[r2SCAN] Sc4RuCu2Al intermetallic in #166: electric field gradient Vzz at Ru = 2.34 ×10²¹ V/m², η of the EFG at Ru = 0.00, Ru quadrupolar coupling constant CQ (absolute value) = 26.1 MHz, highest Ru NQR frequency = 7.82 MHz, electric field gradient Vzz at Cu = -0.60 ×10²¹ V/m², η of the EFG at Cu = 0.00
[r2SCAN+U] gallium chromium oxide GaCrO3 in #15: hole mass 15° off [101] = 10 m0, b-axis hole mass mh,b = 21 m0, hole mass 18° off [10−1] = 30 m0
[r2SCAN] Sc8Fe2Au in C2/m: magnetic moment = 0.00 μB per atom
[r2SCAN] thulium aluminum germanide TmAlGe in #63: average interband dielectric loss factor ε″ over the 800–2500 nm band = 24
[r2SCAN] Mg3RhSn2 intermetallic in #71: modulus of elasticity in shear = 20.2 GPa, elastic modulus (E) = 55.1 GPa, Poisson's ratio ν = 0.36, ρ = 5.54 g/cm3, modulus of hydrostatic compression = 67.0 GPa, AU = 4.5
[r2SCAN] NbCoIrZn in F-43m: B0 = 218 GPa
[r2SCAN] VCr3Ir4 intermetallic in #139: Curie–Weiss temperature = -930 K
[r2SCAN] Y5Al2Sn intermetallic in #140: magnetic moment = 0.09 μB per atom
[HSE06] KLiAg2I4 in I222: calculated electronic band gap = 2.31 eV
[r2SCAN+rVV10] bismuth tin sulfide BiSn2S4 in #166: mean atoms-in-molecules (AIM) charge on Bi = 1.25 e, mean atoms-in-molecules (AIM) charge on Sn = 1.16 e, mean atoms-in-molecules (AIM) charge on S = -0.89 e
[HSE06] C7H3AgN2O2S in P21/c: calculated Eg (direct) = 3.03 eV, calculated Eg (with SOC) = 2.98 eV
[r2SCAN] NiRh3B3 in R-3: average interband dielectric loss factor ε″ over the 800–2500 nm band = 43
[r2SCAN+U] CoAsO4 in Imma: Co 3d orbital occupancy per atom = 7.2, centre of gravity of the occupied Co 3d states with respect to the top of the valence band = -1.82 eV, As 4s orbital occupancy per atom = 0.7, centre of gravity of the occupied As 4s states with respect to the top of the valence band = -9.58 eV, As 4p orbital occupancy per atom = 1.2, centre of gravity of the occupied As 4p states with respect to the top of the valence band = -5.80 eV
[r2SCAN+rVV10 shifted to the HSE06 gap] rubidium copper telluride RbCuTe in #187: RI (long-wavelength limit) = 2.45, ε∞ = 6.03, optical constant n at 589 nm = 2.74, long-wavelength refractive-index anisotropy = 0.536, Δn at 589 nm = 0.799, direct optical absorption onset E_onset at 1 μm⁻¹ = 1.67 eV
[r2SCAN+U] CrO8P2Ra in #12: closest P–O contact distance = 1.52 angstrom, closest Cr–O contact distance = 1.84 angstrom, closest Ra–O contact distance = 2.85 angstrom
[r2SCAN] LiSb3O8 in P21/c: calculated electronic band gap = 1.97 eV
[r2SCAN] La2YIn9 intermetallic in #123: In 5s orbital occupancy per atom = 1.1, indium 5s band centre (filled states only, Fermi level at zero) = -5.21 eV, In 5p orbital occupancy per atom = 1.8, indium 5p band centre (filled states only, Fermi level at zero) = -2.67 eV
[r2SCAN+U] SrAg2NpBr8 in P-1: centre of gravity of the occupied Br 4p states with respect to the top of the valence band = -2.15 eV
[r2SCAN] C15b Cu4MgSn: Cu 3d partial density of states at the Fermi level per eV per Cu atom = 0.052, Sn 5s partial density of states at the Fermi level per eV per Sn atom = 0.010, Sn 5p partial density of states at the Fermi level per eV per Sn atom = 0.28
[r2SCAN+rVV10 shifted to the HSE06 gap] Au2Se in Pn-3m: direct optical absorption onset E_onset at 10 μm⁻¹ = 3.69 eV, α at 589 nm (direct transitions only) = 0.00 per μm, η_max of an ideal 0.5 μm thick solar cell (direct transitions only) = 1.4 %
[r2SCAN] manganese hafnium nitride MnHfN2 in #141: Mn 3d partial density of states at the Fermi level per eV per Mn atom = 0.30, Hf 5d partial density of states at the Fermi level per eV per Hf atom = 0.14, N 2p partial density of states at the Fermi level per eV per N atom = 0.090
[r2SCAN+rVV10] C6H10Cl2N2 in #15: energy above hull (E_hull) = 163 meV per atom, atomization energy per atom = 4.38 eV/atom, ρ = 1.49 g/cm3
[r2SCAN] YRu2Ga3 intermetallic in #63: mean atoms-in-molecules (AIM) charge on Y = 1.70 e, mean atoms-in-molecules (AIM) charge on Ru = -0.87 e, mean atoms-in-molecules (AIM) charge on Ga = 0.02 e
[r2SCAN+rVV10] C14H9Cu2N5S2 in P-1: B0 = 26 GPa